Simulation summary

Sc2TiO5 in Cmc21 by HSE06, on the structure from r2SCAN => optical dielectric constant ε∞ calculated with HSE06 4.03